Calculated properties

When rutile TiO₂ ((101) film strained 50% of the way to the lattice of RuO2, space group P21/c, the ideal rutile cell's axes) is calculated with PBEsol on r2SCAN+rVV10 geometries (remark: this method missed its lab check), the optical permittivity along a is 7.51, the optical permittivity along b is 7.39 and the optical permittivity along c is 8.81.
When perovskite SrTiO3 with 1 Sc for Ti and 1 F for O in 4 formula units (lowest arrangement found, stress-free, space group Pm, pseudocubic axes a ≤ b ≤ c) is calculated with DFT (LDA) (remark: the same calculation in PBEsol on the r2SCAN+rVV10 structure missed its lab check), the optical permittivity along a is 5.57, the optical permittivity along b is 5.12 and the optical permittivity along c is 5.57.
When perovskite CaTiO₃:Mg,La (1 Mg_Ti + 2 La_Ca per 8 f.u.) (most favorable arrangement found, cell and ions relaxed, space group P1, referred to pseudo-cubic axes a ≤ b ≤ c) is calculated with DFT-PBEsol (remark: the same calculation in PBEsol on the r2SCAN+rVV10 structure missed its lab check), the optical permittivity along a is 5.84, the optical permittivity along b is 5.76 and the optical permittivity along c is 5.74.
When a periodically repeated stack of (001)-oriented TiO₂ and GeO₂ layers on a common anatase lattice (period of 2 + 2 cation planes, relaxed to zero stress, P21/m symmetry, axes a ≤ b referred to the ideal anatase cell) is calculated with DFT-PBEsol (remark: the same calculation in PBEsol on the r2SCAN+rVV10 structure missed its lab check), the optical permittivity along a is 5.37, the optical permittivity along b is 5.37 and the optical permittivity along c is 5.17.
We ran DFT (LDA) on perovskite-structured LaLuO₃ ((001)-oriented film under +3% biaxial strain, space group P21/m, pseudocubic setting with a ≤ b) (remark: the same calculation in PBEsol on the r2SCAN+rVV10 structure missed its lab check) and found that its optical permittivity along a is 4.71, its optical permittivity along b is 4.50 and its optical permittivity along c is 4.67.
We ran DFT-PBEsol on a perovskite BaTiO₃ supercell of 8 formula units with 1 Ba vacancy and 1 O vacancy (most stable configuration found, fully relaxed, monoclinic Cm, pseudocubic a ≤ b ≤ c) (remark: the same calculation in PBEsol on the r2SCAN+rVV10 structure missed its lab check) and found that its optical permittivity along a is 6.00, its optical permittivity along b is 6.00 and its optical permittivity along c is 5.34.
We ran DFT-PBEsol on oxygen-deficient Dy-doped rutile TiO₂ (2 Ti-site Dy and 1 O vacancy in 8 f.u.) (Imm2 symmetry, lowest in energy of the configurations tested, relaxed at zero stress, axes as in ideal rutile (a ≤ b)) (remark: the same calculation in PBEsol on the r2SCAN+rVV10 structure missed its lab check) and found that its optical permittivity along a is 5.34, its optical permittivity along b is 5.34 and its optical permittivity along c is 5.93.
When perovskite SrTiO₃ with 2 N substituting for O and 1 O vacancy per 4 formula units (most favorable arrangement found, cell and ions relaxed, space group P1, referred to pseudo-cubic axes a ≤ b ≤ c) is calculated with PBEsol on r2SCAN+rVV10 geometries (remark: this method missed its lab check), the optical permittivity along a is 5.98, the optical permittivity along b is 6.36 and the optical permittivity along c is 6.20.